First-principles data

DFT-r2SCAN run on a-InGaZnO4 cooled at a rate of 3 × 10¹² K/s, O atom (neighbours Ga at 1.80 Å (which has 3 O), Ga at 1.83 Å (4 O), Zn at 2.00 Å (4 O); 2.49 Å from the defect) at an O vacancy (charge +1; the missing O was bonded to 3 Ga; nearest metals Ga at 1.8 Å, Ga at 2.0 Å, Ga at 2.4 Å, Ga at 2.8 Å and Zn at 3.4 Å) (remark: a learned potential made the glass; this form is never the stable one in HSE06) finished: s contribution to the local spin moment in the PAW sphere = 0.004 electrons, on-site p spin magnetisation within the PAW radius = 0.065 electrons
LAK on r²SCAN geometries run on amorphous Ga-Zn-O with Ga:Zn = 5:1, Ga atom (neighbours O at 1.82, 1.88 and 1.90 Å; H at 1.55 Å; nearest metal Ga at 2.96 Å; 1.55 Å from the defect) at an O vacancy holding one H (charge 0; as H on metal; the missing O was bonded to 3 Ga; nearest metals Ga at 1.7 Å, Ga at 1.8 Å, Ga at 2.0 Å, Ga at 3.2 Å and Ga at 3.5 Å) (remark: a learned potential made the glass; this form is never the stable one in HSE06) finished: s contribution to the local spin moment in the PAW sphere = 0.006 electrons, on-site p spin magnetisation within the PAW radius = 0.013 electrons, l = 2 spin population in the atom's PAW augmentation sphere = 0.008 electrons
LAK on r²SCAN geometries run on a-In–Ga–Zn–O with cation ratio In:Ga:Zn = 5:1:6, H atom (neighbours Zn at 1.74 Å (which has 4 O); nearest O at 2.26 and 2.46 Å) at interstitial H (charge 0; as H on metal; nearest metals Zn at 1.7 Å, In at 2.5 Å, Zn at 3.1 Å, In at 3.1 Å and In at 3.3 Å) (remark: a learned potential made the glass; the structure isn't a minimum in HSE06; this form is never the stable one in HSE06) finished: s contribution to the local spin moment in the PAW sphere = 0.209 electrons
DFT-r2SCAN run on amorphous Ga-Zn-O with Ga:Zn = 1:1, O atom (neighbours Ga at 1.92 Å (which has 4 O), Ga at 1.95 Å (4 O), Zn at 2.03 Å (4 O), Zn at 2.10 Å (4 O); 3.13 Å from the defect) at an O vacancy (charge +1; the missing O was bonded to 2 Ga and 1 Zn; nearest metals Ga at 1.8 Å, Zn at 2.0 Å, Ga at 2.7 Å, Ga at 3.5 Å and Ga at 3.6 Å) (remark: a learned potential made the glass; this form is never the stable one in HSE06) finished: s contribution to the local spin moment in the PAW sphere = 0.003 electrons, on-site p spin magnetisation within the PAW radius = 0.046 electrons
LAK on r²SCAN geometries run on amorphous In-Ga-O with In:Ga = 1:1, O atom (neighbours Ga at 1.85 Å (which has 4 O), Ga at 1.89 Å (4 O), In at 2.06 Å (4 O); 2.78 Å from the defect) at an O vacancy (charge +1; the missing O was bonded to 2 In and 1 Ga; nearest metals Ga at 2.0 Å, In at 2.1 Å, In at 2.2 Å, Ga at 3.7 Å and In at 3.7 Å) (remark: a learned potential made the glass; this form is never the stable one in HSE06) finished: s contribution to the local spin moment in the PAW sphere = 0.006 electrons, on-site p spin magnetisation within the PAW radius = 0.041 electrons
DFT-r2SCAN run on amorphous Ga-Zn-O with Ga:Zn = 1:5, H atom (neighbours Ga at 1.57 Å (which has 3 O); nearest O at 2.62 and 2.78 Å) at an O vacancy holding one H (charge 0; as H on metal; the missing O was bonded to 1 Ga and 2 Zn; nearest metals Ga at 1.6 Å, Zn at 2.1 Å, Zn at 2.9 Å, Zn at 3.1 Å and Zn at 3.5 Å) (remark: a learned potential made the glass; this form is never the stable one in HSE06) finished: s contribution to the local spin moment in the PAW sphere = 0.005 electrons
DFT-r2SCAN run on amorphous In-Ga-O with In:Ga = 1:5, In atom (neighbours O at 2.06, 2.12, 2.16, 2.17, 2.27 and 2.36 Å; nearest metal Ga at 3.06 Å; 4.3 Å from the defect) at an O vacancy holding one H (charge 0; as H on metal; the missing O was bonded to 1 In and 2 Ga; nearest metals Ga at 1.8 Å, In at 2.1 Å, Ga at 2.7 Å, Ga at 3.5 Å and Ga at 3.6 Å) (remark: a learned potential made the glass; it may ionize in a larger cell; this form is never the stable one in HSE06) finished: s contribution to the local spin moment in the PAW sphere = 0.005 electrons, on-site p spin magnetisation within the PAW radius = 0.001 electrons, l = 2 spin population in the atom's PAW augmentation sphere = 0.000 electrons
DFT-r2SCAN run on amorphous In-Ga-Zn oxide (In:Ga:Zn = 1:1:2), O atom (neighbours Ga at 1.87 Å (which has 3 O), Zn at 1.90 Å (3 O), In at 2.11 Å (5 O); 2.89 Å from the defect) at an O vacancy (charge +1; the missing O was bonded to 2 In, 1 Ga and 1 Zn; nearest metals Ga at 1.9 Å, In at 2.1 Å, Zn at 2.5 Å, In at 2.7 Å and Ga at 3.0 Å) (remark: a learned potential made the glass; this form is never the stable one in HSE06) finished: s contribution to the local spin moment in the PAW sphere = 0.006 electrons, on-site p spin magnetisation within the PAW radius = 0.038 electrons
HSE06 on r²SCAN geometries run on amorphous Ga-Zn-O with Ga:Zn = 2:1, Ga atom (neighbours O at 1.81, 1.87, 1.99 and 2.02 Å; nearest metal Ga at 3.05 Å; 1.84 Å from the defect) at an O vacancy (charge +1; the missing O was bonded to 3 Ga; nearest metals Ga at 1.8 Å, Ga at 1.8 Å, Ga at 2.6 Å, Ga at 3.5 Å and Ga at 3.5 Å) (remark: a learned potential made the glass; this form is never the stable one in HSE06) finished: s contribution to the local spin moment in the PAW sphere = 0.013 electrons, on-site p spin magnetisation within the PAW radius = 0.020 electrons, l = 2 spin population in the atom's PAW augmentation sphere = 0.007 electrons
DFT-r2SCAN run on amorphous In-Ga-Zn oxide (In:Ga:Zn = 1:2:1), O atom (neighbours Ga at 1.85 Å (which has 3 O), Ga at 1.91 Å (4 O), Ga at 2.04 Å (5 O); 2.05 Å from the defect) at an O vacancy holding one H (charge 0; as H on metal; the missing O was bonded to 2 Ga and 1 Zn; nearest metals Ga at 1.6 Å, Zn at 2.1 Å, Ga at 2.3 Å, Ga at 3.1 Å and Zn at 3.1 Å) (remark: a learned potential made the glass; this form is never the stable one in HSE06) finished: s contribution to the local spin moment in the PAW sphere = 0.004 electrons, on-site p spin magnetisation within the PAW radius = 0.042 electrons
DFT-r2SCAN run on a-Ga2O3, H atom (neighbours Ga at 1.68 Å (which has 4 O), Ga at 2.00 Å (4 O); nearest O at 2.48 and 2.52 Å) at an O vacancy holding one H (charge 0; as H on metal; the missing O was bonded to 3 Ga; nearest metals Ga at 1.8 Å, Ga at 2.0 Å, Ga at 2.6 Å, Ga at 2.7 Å and Ga at 3.0 Å) (remark: a learned potential made the glass; it may ionize in a larger cell; this form is never the stable one in HSE06) finished: s contribution to the local spin moment in the PAW sphere = 0.003 electrons
DFT-r2SCAN run on amorphous In-Ga-Zn oxide (In:Ga:Zn = 1:4:1), In atom (neighbours O at 2.06, 2.07, 2.10 and 2.13 Å; nearest metal Ga at 3.27 Å; 4.16 Å from the defect) at an O vacancy (charge +1; the missing O was bonded to 1 In, 1 Ga and 1 Zn; nearest metals In at 2.0 Å, Ga at 2.1 Å, Zn at 2.2 Å, Ga at 3.3 Å and Ga at 3.7 Å) (remark: a learned potential made the glass; this form is never the stable one in HSE06) finished: s contribution to the local spin moment in the PAW sphere = 0.001 electrons, on-site p spin magnetisation within the PAW radius = 0.000 electrons, l = 2 spin population in the atom's PAW augmentation sphere = 0.000 electrons